Task: estimate the HSE06+D3(BJ)//r2SCAN+rVV10 result for single-atom Ni on monolayer h-BN (remark: the same calculation in r2SCAN+rVV10 missed its lab check on metal adatoms).
Answer: adsorption energy from the free atom (negative if bound) -0.213 eV

Task: estimate the rev-vdW-DF2 result for an ordered monolayer of the carboxylic acid C7H6O2 (R-COOH → RCOO* + H*, R = phenyl, H* on a surface anion) on bare rutile GeO2(110) (3.74 molecules per nm², 2 per cell) (remark: not checked against measurements; sensitive to the slab's thickness).
Answer: reaction energy per molecule (from the uncoated surface and the gas, negative if favourable) -2.13 eV and reaction energy per area (from the uncoated surface and the gas, negative if favourable) -8.0 eV/nm²

Q: What does RPBE give for F diffusion in Mo (bulk) (remark: the same calculation in r2SCAN missed its lab check)?
A: The energy of the substitutional F above the most stable state of F there is 0.00 eV and the energy of the interstitial F above the most stable state of F there is 0.51 eV.

Q: What does rev-vdW-DF2 give for the reaction Pt(PF3)2* → Pt(PF3)* + PF3* on Si-terminated PtSi(011) (axes b < a < c) precovered with 10.1 Si per nm² (1.58 nm² of surface per periodic cell) (remark: this method puts whole depositions too far uphill)?
A: The reaction energy (each species adsorbed separately) is 0.25 eV.

Task: estimate the r2SCAN on r2SCAN+rVV10 geometries result for a surface Co atom (bonded to 9 Co, and to I of the adsorbate; level with the adsorbate-free surface's top heavy atom; one of 7 alike) beside intact adsorbed HfI4 on bare Co(0001) (coverage 1.19 per nm²).
Answer: Bader charge of Co (ground state) 0.03 e, Bader charge of Co (with the core hole, counting its charge) -0.07 e, local spin moment of Co (ground state) 1.84 μB and local spin moment of Co (with the core hole) 0.50 μB

Task: estimate the optB88-vdW//rev-vdW-DF2 result for Ti(CH3NCH2)(N(CH3)2)Cl2 adsorbed on the mixed Si/Ti-terminated Ti5Si3(0001) surface (remark: the same calculation in rev-vdW-DF2 missed its lab check; the program warned about an electronic state; some starts fell apart, so it may be short-lived).
Answer: formation energy (against Ti(s), CH4(g), NH3(g), HCl(g) and H2(g)) -3.50 eV

Task: estimate the r²SCAN result for polar orthorhombic Hf0.5Zr0.5O2 (space group 29) with cation-site Er at 6.25% and compensating O vacancies on 1.56% of the O sublattice (ε = +2% (biaxial), (001) film, Hf15Zr15Er2O63 SQS supercell, uniform P reversal, spacer and polar layers trading places) (remark: not checked against measurements).
Answer: energy of the reversed state relative to the start, with the dopants left in place 6.7 meV per formula unit and spontaneous polarization (half the charge switched along c) 38.7 μC/cm²

Task: estimate the PBEsol ΔSCF on r2SCAN+rVV10 geometries result for a C atom (in C5H8O2; bonded to 3 H and C; one of 2 alike) of reacted acetylacetone (enol) (turned into C6H11O2 (with CH3 from the slab, on Si)) on amorphous SiO2 bearing 4.1 silicon-bound CH3 groups per square nanometer (adsorption density 0.69 nm⁻²) (remark: not checked against measurements; one small patch, and a learned potential made the glass; other products may be lower).
Answer: core-level C 1s binding-energy shift (relative to C bonded to 3 H and C in gaseous Hacac, a mean over 2 such atoms) -1.22 eV

Q: What does r2SCAN+rVV10 on r2SCAN geometries give for interstitial Ir in amorphous Y2Si2O7 (q = +1, midgap Fermi level, mean over the most stable site in each supercell) (remark: not checked against measurements; a learned potential made the glass; the glass settled further in some cells)?
A: The solution energy (against bulk Ir) is 3.30 eV and the solution energy (against a free Ir atom) is -4.28 eV.

Task: estimate the r2SCAN+rVV10 result for a single Ti adatom on W(110) under 3% of biaxial compression (remark: not checked against measurements).
Answer: hopping diffusion barrier in the easiest direction 0.456 eV

Task: estimate the PBEsol on r2SCAN geometries result for interstitial Au in amorphous SiO2 (mean of per-cell minimum-energy sites) (remark: not checked against measurements; a learned potential made the glass).
Answer: transition level above valence band (+1/0) 3.16 eV and transition level above valence band (0/-1) 3.22 eV

Q: What does LAK on r2SCAN geometries give for an O atom (bonded to 1 In and 3 Zn; 3.56 Å from the defect) at an O vacancy (charge 0; the missing O was bonded to 1 In, 1 Ga and 2 Zn; nearest metals Zn at 1.6 Å, Zn at 1.6 Å, In at 2.0 Å, Ga at 2.3 Å and Zn at 3.3 Å) in amorphous In-Ga-Zn oxide (In:Ga:Zn = 2:1:3) (remark: such values missed their lab check; a learned potential made the glass)?
A: The quadrupole coupling C_Q of ¹⁷O is -3.13 MHz.

Q: What does BEEF-vdW on rev-vdW-DF2 geometries give for an ordered monolayer of the thiol C11H24OS (R-SH → RS* + ½ H2, R = 11-hydroxyundecyl) on clean gold (111) surface (grafting density 5.49 molecules/nm², 2 per simulation cell) (remark: not checked against measurements; without the metal adatoms that real thiolates bind; without the herringbone reconstruction)?
A: The reaction energy per molecule (from the uncoated surface and the gas, negative if favourable) is -0.61 eV.

Task: estimate the r²SCAN result for B replacing Mg paired with Sc replacing Mg in MgO (charge +1, Cs symmetry, local vibrational mode: the 2nd highest of 3).
Answer: share of the mode's kinetic energy (on the defect's B) 0.57, share of the mode's kinetic energy (on an O 1.54 Å from the defect's B, the higher in share of 2 such) 0.09, share of the mode's kinetic energy (on an O 1.54 Å from the defect's B, the lower in share of 2 such) 0.05, share of the mode's kinetic energy (on an O 1.55 Å from the defect's B) 0.04, share of the mode's kinetic energy (on a Mg 2.54 Å from the defect's B) 0.02 and angle of the motion from a ⟨110⟩ direction (for the defect's B) 11 degrees

Task: estimate the LDA result for a parallel bilayer of MgI2 in AbC BcA stacking (sites lettered from the bottom, anions in capitals) (remark: not checked against measurements).
Answer: valence band maximum relative to the vacuum above -6.434 eV and conduction band minimum relative to the vacuum above -3.161 eV

Q: What does r²SCAN give for WC (P-6m2) (WC-type structure, in compression along [0001], other stresses relaxed)?
A: The lowest phonon frequency (over a small supercell's wavevectors without the translations, negative if imaginary, at 18% compressive strain) is -1.03 THz.